We ran transition-state theory on r²SCAN+rVV10 on tricarbonyl(cycloheptatriene)molybdenum adsorbed on a full inhibitor layer of ethanol (bound by EtOH → C2H5O* + ½ H2; 6.7 per nm²), less one molecule per cell, on clean (100) surface of TiN (1.78 nm² surface unit cell) (remark: not checked against measurements; with estimated vibrations) and found that its Arrhenius activation energy of molecular desorption at 250 °C is 0.56 eV, its log10(A_des / s⁻¹) for molecular desorption at 250 °C is 17.9, its log10 of the first-order rate constant for molecular desorption in s⁻¹ at 150 °C is 11.3 and its log10 of the first-order rate constant for molecular desorption in s⁻¹ at 250 °C is 12.6. When the reaction O-[C6H15Si]* + HfCl4 → O-HfCl3* + [C6H15Si]Cl at a full inhibitor layer of (tert-butyl)(dimethylamino)dimethylsilane (bound by SiMe2(tBu)(NMe2) + H* → SiC6H15* + C2H7N; 2.1 per nm²) on a-SiO2 (4.1 OH/nm²) (at a gas pressure of 10 Pa, in a 1.45 nm² simulation cell) is calculated with transition-state theory on HSE06-D3(BJ)//r²SCAN+rVV10 (remark: not checked against measurements; one patch of a glass that a learned potential made; the slab has a lower form; with estimated vibrations), the log10 of the net rate per site in s⁻¹ at 150 °C, ignoring competing reactions is -20.2, the log10 of the net rate per site in s⁻¹ at 250 °C, ignoring competing reactions is -16.5 and the log10 of the net rate per site in s⁻¹ at 350 °C, ignoring competing reactions is -13.9.